Si substituting for Al (5-fold site) in BaAl4 [I4/mmm] (under -1.5% of biaxial strain in the (001) plane, 1 in 20) was studied in GGA-PBEsol, where its cell length a equals 4.442 Å, its lattice parameter c equals 11.26 Å, its mean dopant–neighbour distance over the 5 closest atoms equals 2.609 Å and its relative change in volume per atom equals -0.982 %.